With r²SCAN+rVV10, we obtain for La$_2$SbSe$_5$ [Pbam] a volume of 25.7 Å³/atom.

Calculations on Zr5Ti4Ir4 [I4/m] with DFT-r2SCAN yield an electrons per atom (filled shells, Zr 4d) of 3.0, a band centre from the Fermi level (filled shells, Zr 4d) of -2.18 eV, an electrons per atom (filled shells, Ti 3d) of 2.9, a band centre from the Fermi level (filled shells, Ti 3d) of -1.97 eV, an electrons per atom (filled shells, Ir 5d) of 7.9 and a band centre from the Fermi level (filled shells, Ir 5d) of -3.43 eV.

Calculations on BaAu$_2$GaGe [P4/nmm] with DFT-r2SCAN yield a states at the Fermi level of 0.47 per eV per atom.

Calculations on CaPdZnAl [R3m] with DFT-r2SCAN yield a volume of 21.0 Å³/atom.